Relaxed structures from a DFT study of interstitial O in HfO2 (Pca21)

They can include metastable forms and reference structures, such as a clean host or a free molecule. Learned potentials proposed many of the starting structures, and made any amorphous part.

A periodic cell (Hf48O97), relaxed in HSE06:
145
Lattice="-5.2461 -10.0602 5.0588 -5.2461 5.0301 -10.1176 5.2461 -5.0301 -10.1176" pbc="T T T"
Hf -0.176 -1.169 -17.699
O -1.421 -4.835 -16.436
O -1.405 0.186 -16.438
O -0.707 -2.169 -15.881
Hf -2.471 -6.188 -15.169
Hf 0.168 -3.861 -15.169
Hf -2.451 -1.18 -15.172
O -3.833 -5.195 -13.908
O -1.214 -4.842 -13.914
O -3.81 -0.179 -13.891
O -1.207 0.193 -13.906
O -4.538 -7.898 -13.371
O -1.918 -7.2 -13.367
O 0.696 -2.869 -13.354
O -1.93 -2.159 -13.351
O -4.596 -2.84 -13.338
Hf -0.167 -6.214 -12.652
Hf -2.787 -8.893 -12.648
Hf -5.399 -6.226 -12.63
Hf -2.796 -3.857 -12.646
Hf 2.448 -3.861 -12.638
Hf -0.162 -1.168 -12.64
Hf -2.766 1.19 -12.633
O -4.021 -10.259 -11.384
O -1.395 -9.875 -11.384
O -4.027 -5.209 -11.386
O 1.212 -5.228 -11.383
O 3.828 -4.852 -11.378
O -1.404 -4.839 -11.405
O -1.383 0.208 -11.374
O -3.97 -0.155 -11.347
O -3.333 -7.89 -10.859
O -5.96 -7.205 -10.821
O -0.702 -7.203 -10.845
O 1.917 -2.866 -10.834
O -3.318 -2.85 -10.833
O -0.7 -2.156 -10.827
O -3.326 2.184 -10.825
O -5.846 -2.061 -10.632
Hf -2.446 -11.236 -10.111
Hf -5.073 -8.896 -10.125
Hf 0.182 -8.897 -10.129
Hf -2.455 -6.199 -10.138
Hf 2.788 -6.217 -10.11
Hf 0.173 -3.853 -10.127
Hf -5.072 -3.849 -10.094
Hf -2.435 -1.156 -10.108
Hf -5.074 1.195 -10.082
O -3.838 -10.251 -8.855
O -1.211 -9.867 -8.851
O -3.84 -5.208 -8.87
O 1.41 -5.21 -8.862
O -1.228 -4.826 -8.89
O -6.464 -4.838 -8.836
O 4.027 -4.845 -8.85
O -3.841 -0.184 -8.84
O -6.483 0.213 -8.838
O -1.22 0.2 -8.848
O -4.552 -7.881 -8.353
O 0.72 -7.879 -8.352
O -1.927 -12.231 -8.305
O -7.169 -7.185 -8.289
O -1.926 -7.182 -8.343
O 3.318 -7.194 -8.285
O -4.549 -2.864 -8.27
O 0.691 -2.873 -8.295
O -7.194 -2.144 -8.25
O -1.923 -2.145 -8.305
O -4.543 2.169 -8.28
Hf -0.18 -11.227 -7.569
Hf -2.8 -8.874 -7.604
Hf 2.431 -8.887 -7.57
Hf -5.417 -6.21 -7.587
Hf -0.159 -6.194 -7.64
Hf -8.053 -3.853 -7.577
Hf 2.447 -3.865 -7.575
Hf -2.803 -3.824 -7.624
Hf -5.431 -1.161 -7.588
Hf -0.182 -1.185 -7.584
Hf -2.791 1.171 -7.57
O -4.046 -5.173 -6.369
O -1.385 -4.776 -6.382
O -4.027 -10.237 -6.32
O 1.177 -10.222 -6.31
O -1.438 -9.858 -6.306
O -9.28 -5.217 -6.316
O 1.21 -5.227 -6.317
O -6.659 -4.832 -6.317
O -4.036 -0.192 -6.318
O -1.409 0.181 -6.312
O -3.406 -7.818 -5.906
O -0.72 -7.191 -5.917
O -0.717 -12.235 -5.772
O 1.893 -7.888 -5.75
O -5.956 -7.188 -5.765
O -8.578 -2.858 -5.762
O -3.318 -2.871 -5.769
O -5.947 -2.15 -5.759
O -0.695 -2.171 -5.765
O -3.322 2.161 -5.758
O 1.918 -2.877 -5.745
Hf -2.49 -6.116 -5.244
Hf 0.163 -13.921 -5.057
Hf -5.089 -3.835 -5.057
Hf -2.448 -11.243 -5.04
Hf -5.062 -8.877 -5.048
Hf 0.1 -8.843 -5.031
Hf -7.699 -6.193 -5.049
Hf 0.172 -3.866 -5.046
Hf -2.451 -1.187 -5.048
O -2.027 -7.601 -3.858
O -3.862 -10.277 -3.796
O -1.187 -9.972 -3.772
O -3.815 -5.262 -3.833
O -9.088 -5.22 -3.791
O -1.204 -4.989 -3.823
O -6.454 -4.842 -3.792
O -3.838 -0.203 -3.788
O -1.23 0.163 -3.773
O -1.897 -2.224 -3.259
O -1.93 -12.253 -3.222
O -4.557 -7.926 -3.183
O -7.17 -7.193 -3.232
O -4.534 -2.889 -3.242
O 0.693 -2.894 -3.218
O -1.901 -7.149 -2.518
Hf -5.415 -6.216 -2.528
Hf -2.781 -3.904 -2.539
Hf -0.17 -1.187 -2.509
Hf -2.852 -8.985 -2.431
Hf -0.049 -6.142 -2.439
O -4.005 -5.247 -1.275
O -1.353 -4.789 -1.258
O -4.038 -10.282 -1.246
O -1.393 -9.869 -1.23
O -5.942 -7.199 -0.703
O -3.317 -2.878 -0.741
O -0.693 -2.146 -0.681
O -3.322 -7.967 -0.562
Hf -2.449 -11.244 0.027
Hf -5.096 -8.888 0.047
Hf -2.434 -6.211 0.018
O -3.853 -10.275 1.284
O -3.844 -5.23 1.267
O -4.582 -7.915 1.868
